Computed values

According to r2SCAN+rVV10, the lanthanum oxyiodide/PtSSe vdW heterojunction has a binding energy of 11.6 meV/Å², a spacing of 3.69 Å and an interface dipole of -0.116 eV. At the r2SCAN+rVV10 level, Fm-3m Pd(100) on P-4m2 InGaP2(112) [zincblende (110)] shows a shortest distance across of 2.25 Å and an interface dipole of 0.731 eV. According to r2SCAN+rVV10 with HSE06 band edges, barium oxide (100) deposited on barium molybdate (001) has a valence offset (film less substrate) of 2.40 eV and a conduction offset (film less substrate) of 0.103 eV. At the r2SCAN with HSE06 band edges level, dysprosium/gallium phosphide (110) (remark: this method failed a lab check: a barrier's change between two contacts on one III–V crystal; this method failed a lab check: a barrier's change between two nitrides or other such compounds on Si or Ge; 4f levels left out) shows an electron barrier of 1.29 eV and a hole barrier of 0.948 eV. According to r2SCAN+rVV10, the MgAg(110)/lanthanum lutetium oxide (100) interface has a shortest distance across of 2.03 Å and an interface dipole of 1.80 eV. At the r2SCAN+rVV10 level, the Ni2In3(10-10)/titanium cobalt antimonide (110) interface shows a shortest distance across of 2.37 Å and an interface dipole of 0.213 eV. According to r2SCAN+rVV10 with HSE06 band edges, monolayer GaTe on Pd(111) (remark: this method failed a lab check: a barrier's change between two contacts, against spectra) has an electron barrier of 0.962 eV and a hole barrier of 1.16 eV. According to r2SCAN+rVV10 with HSE06 band edges, cesium bromide (110) deposited on rhombohedral alumina(0001) has a valence offset (film less substrate) of 1.09 eV and a conduction offset (film less substrate) of -1.54 eV. At the r2SCAN+rVV10 level, Pm-3m ScRh3(111) on I4122 CdAs2(100) (remark: this method failed a lab check: work of separation) shows a work of separation of 2.76 J/m². At the r2SCAN+rVV10 level, Fd-3m TiW(110) [bcc (110)] on I4/mmm La2O2Te(103) shows a shortest distance across of 1.96 Å and an interface dipole of 2.17 eV. At the r2SCAN+rVV10 level, the iridium(111)/Ba2ZnN2(110) interface (remark: this method failed a lab check: work of separation) shows a work of separation of 1.94 J/m². According to HSE06, ZnMg2S3 (Cmc2_1) has a calculated band gap of 4.23 eV. According to r2SCAN+rVV10, K(110) on BaF2(111) (fluorite structure) has a spacing of 2.66 Å. According to r2SCAN+rVV10, the NaInS2(10-14)/barium stannate (110) interface has a work of separation of 0.785 J/m², a shortest distance across of 2.17 Å and an interface dipole of 0.284 eV. According to r2SCAN+rVV10, the zirconium nitride bromide/tin disulfide vdW heterojunction has a binding energy of 12.9 meV/Å², a spacing of 3.46 Å and an interface dipole of -0.0396 eV. According to r2SCAN+rVV10, the tantalum(110)/boron arsenide (110) interface has a shortest distance across of 2.36 Å and an interface dipole of 0.216 eV. At the r2SCAN+DMFT at 600 K with a fixed double counting level, Ga4Fe (Im-3m) (double counting: fixed, kelvin: 600) shows a magnetic ions' share of the states at the poorer edge of the gap by DMFT, taken as 0 if there is no gap or a wide band sets it of 0.00 %. At the r2SCAN+rVV10 with HSE06 band edges level, sodium hydride (100) deposited on magnesium selenide (100) shows a valence offset (film less substrate) of -2.35 eV and a conduction offset (film less substrate) of 0.00889 eV. At the r2SCAN+rVV10 level, Fm-3m TiN(100) on P-3m1 SrZn2P2(0001) shows a shortest distance across of 2.21 Å and an interface dipole of -1.07 eV. At the r2SCAN+rVV10 level, the OsAl2(001)/strontium oxide (100) interface shows a work of separation of 0.966 J/m², a shortest distance across of 1.83 Å and an interface dipole of 2.75 eV. According to r2SCAN+rVV10, the hafnium disulfide (0001)/Cu2MgSiS4(010) interface has a work of separation of 0.298 J/m², a shortest distance across of 2.43 Å and an interface dipole of -0.0927 eV. At the r2SCAN+rVV10 level, the indium monosulfide (010)/barium bromide (101) interface shows a work of separation of 0.494 J/m², a shortest distance across of 2.62 Å and an interface dipole of 0.231 eV. According to r2SCAN+rVV10 with HSE06 band edges, aluminum phosphide (111)A deposited on Cu2MgSiSe4(010) has a valence offset (film less substrate) of 0.386 eV and a conduction offset (film less substrate) of 0.534 eV. According to r2SCAN+rVV10, the tungsten carbide (11-20)/cobalt disilicide (111) interface has a work of separation of 3.67 J/m², a shortest distance across of 1.85 Å and a contact potential of -0.485 eV. According to r2SCAN+rVV10, Pm-3m YbIn(110) on Pm-3m YbHg(110) has a work of separation of 2.06 J/m², a shortest distance across of 3.16 Å and a contact potential of 0.179 eV. According to r2SCAN+rVV10, the potassium sulfate (100)/silicon(110) interface, coincidence cell 3 has a work of separation of 0.207 J/m², a shortest distance across of 3.26 Å and an interface dipole of -0.725 eV. At the r2SCAN+rVV10 level, the cobalt disilicide (111)/AlGaAs2(112) [zincblende (110)] interface shows a shortest distance across of 2.35 Å and an interface dipole of 0.835 eV. According to r2SCAN+rVV10, the MgAl2C2(10-11)/tin dioxide (110) interface has a work of separation of 1.81 J/m², a shortest distance across of 1.80 Å and an interface dipole of -1.60 eV. According to r²SCAN, the interface between BiSr and hafnium oxide (remark: a learned potential made the glass; this method failed a lab check: effective work function on HfO₂) has an effective work function of 3.57 eV. At the r²SCAN level, lutetium/SiGe(110) shows an interface energy of -2.49 J/m². According to r2SCAN+rVV10, R-3c FeBO3(10-11) on P42/mnm SnO2(100) has a work of separation of 0.936 J/m², a shortest distance across of 1.86 Å and an interface dipole of -0.866 eV. According to r²SCAN, Ruddlesden-Popper Ba2SnO4 (I4/mmm) has a magnetic moment of 0.00 μB per atom.